Formula, Symmetry, Theory, Computed band gap [eV]
Fr4NaBr5, I4, r²SCAN+rVV10, 4.24